Task: estimate the ωB97M-V/SMD//B3LYP-D4 result for the second transition state in the aqueous cleavage of the Si-N bond of Si(NH2)2F-NHSiH3 (a cluster model of silicon nitride) by two HF (3 further explicit waters, etchant at 1 mol/L, its parts already together, associative path; at this point: H transfer).
Answer: WBI of the Si–N bond to the leaving group 0.82, IAO partial charge of the central Si 1.88 e and IAO partial charge of the leaving nitrogen atom -1.18 e